hydroxylated anatase TiO2(001), with 4.7 terminal OH per nm², Cl atom (bonded to Si; one of 2 alike) of intact adsorbed SiCl4, coverage 0.78 per nm²; HSE06 ΔSCF on r2SCAN+rVV10 geometries (remark: not checked against measurements; the real surface's full reconstruction is left out); Cl 2p3/2 XPS chemical shift referenced to the Cl atom bonded to Si in the free SiCl₄ molecule: -1.60 eV
clean TiN(100), Cl atom (bonded to Ti of the surface; one of 2 alike) of reacted SOCl2 (split into OS (on Ti) and 2 × Cl (on Ti)), at a coverage of 0.86/nm²; PBEsol ΔSCF on r2SCAN+rVV10 geometries (remark: not checked against measurements; other products may be lower); BE(Cl 2p3/2) + Φ(adsorbate-free surface) − BE(Cl 2p3/2, Cl bonded to S in SOCl₂ gas): -5.71 eV
bare β-Ga2O3(010), Cl atom (bonded to Si, and to Ga of the surface) of intact adsorbed SiMe3Cl, coverage 0.73 per nm²; HSE06 ΔSCF on r2SCAN+rVV10 geometries (remark: not checked against measurements; the surface is metastable, as it has a lower form; at best metastable, as a reacted form is lower); shift in chlorine 2p3/2 binding energy from that of chlorine bonded to silicon in trimethylchlorosilane (TMCS) vapor: 1.02 eV
bare monoclinic HfO2(001), Cl atom (bonded to Ta, and to Hf of the surface; Cl-Ta 2.40 Å, Cl-surface Hf 2.85 Å) of intact adsorbed TaCl5, coverage 0.95 per nm²; HSE06 ΔSCF on r2SCAN+rVV10 geometries (remark: not checked against measurements; the surface is metastable, as it has a lower form; at best metastable, as a reacted form is lower); Cl 2p3/2 BE shift from the 5-atom average of Cl bonded to Ta in gas-phase TaCl₅: -1.15 eV
clean GaN(101̄0), Cl atom (bonded to Ta, and to Ga of the surface; one of 4 alike) of intact adsorbed TaCl5, at a coverage of 1.01/nm²; PBEsol ΔSCF on r2SCAN+rVV10 geometries (remark: not checked against measurements; partly dissociated, with a bond stretched by over 18%); Cl 2p3/2 BE shift from the 5-atom average of Cl bonded to Ta in gas-phase TaCl₅: -1.86 eV
bare Co(0001) surface, Cl atom (in Cl4W; bonded to W, and to 2 Co of the surface; Cl-W 2.40 Å, Cl-surface Co 2.53 to 2.61 Å) of reacted WCl6 (split into Cl4W (on Co) and 2 × Cl (on Co)), at a coverage of 1.19/nm²; r2SCAN ΔSCF on r2SCAN+rVV10 geometries (remark: not checked against measurements; other products may be lower); BE(Cl 2p3/2) + Φ(adsorbate-free surface) − BE(Cl 2p3/2, Cl bonded to W in WCl₆ gas): -2.02 eV; Cl 2p3/2 BE shift, initial-state part (adsorbate-free surface WF added, reference: Cl bonded to W in gas-phase WCl₆): 0.27 eV; Cl 2p3/2 BE shift due to final-state effects, referenced to Cl bound to W in WCl₆ vapor (WF of the adsorbate-free surface added to the BE): -2.29 eV
(2×2)-O_hcp/Ru(0001) at θ_O = 0.25, Cl atom (bonded to W, and to Ru of the surface; one of 2 alike) of intact adsorbed WCl5, at a coverage of 0.99/nm²; PBEsol ΔSCF on r2SCAN+rVV10 geometries (remark: not checked against measurements); BE(Cl 2p3/2) + Φ(adsorbate-free surface) − BE(Cl 2p3/2, Cl bonded to H in HCl gas): -3.42 eV
bare Ta(110), Cl atom (bonded to 3 Ta of the surface; one of 2 alike) of the adsorbed product of the step WCl4* → WCl3* + Cl* (earlier: WCl5 dissociates at its bond to Cl), coverage 0.81 per nm²; r2SCAN ΔSCF on r2SCAN+rVV10 geometries (remark: not checked against measurements; the product may have lower forms); BE(Cl 2p3/2) + Φ(adsorbate-free surface) − BE(Cl 2p3/2, Cl bonded to H in HCl gas): -2.80 eV; Cl 2p3/2 BE shift, initial-state part (adsorbate-free surface WF added, reference: Cl bonded to H in gas-phase HCl): 1.43 eV; Cl 2p3/2 BE shift due to final-state effects, referenced to Cl bound to H in HCl vapor (WF of the adsorbate-free surface added to the BE): -4.23 eV
hydroxylated wurtzite ZnO(0001) (5.6 bridging OH/nm²), Cl atom (bonded to Zn of the surface) of reacted SiH2Cl2 (split into ClH2Si (on O) and Cl (on Zn)), at a coverage of 0.92/nm²; PBEsol ΔSCF on r2SCAN+rVV10 geometries (remark: not checked against measurements; the slab has an unscreened polarization field; other products may be lower); Cl 2p3/2 XPS chemical shift referenced to the Cl atom bonded to Si in the free SiH₂Cl₂ molecule: -4.87 eV
hydroxylated α-Al₂O₃(11̄02) (4.1 terminal OH/nm², 4.1 bridging OH/nm²), Cl atom (bonded to Al of the surface; accepting an H bond from O) of reacted HCl (split into Cl (on Al) and H (on O)), at a coverage of 0.82/nm²; r2SCAN ΔSCF on r2SCAN+rVV10 geometries (remark: not checked against measurements; other products may be lower); Cl 2p3/2 XPS chemical shift referenced to the Cl atom bonded to H in the free HCl molecule: -3.93 eV; initial-state component of the Cl 2p3/2 binding energy shift with respect to Cl bound to H in gaseous HCl: -1.83 eV; core-hole screening part of the Cl 2p3/2 CLS relative to Cl bonded to H in an isolated HCl molecule: -2.10 eV
clean AlN(101̄0), Cl atom (bonded to Si, and to Al of the surface) of intact adsorbed SiHCl3, at a coverage of 1.08/nm²; HSE06 ΔSCF on r2SCAN+rVV10 geometries (remark: not checked against measurements; partly dissociated, with a bond stretched by over 18%; at best metastable, as a reacted form is lower); Cl 2p3/2 XPS chemical shift referenced to the Cl atom bonded to Si in the free SiHCl₃ molecule: -2.40 eV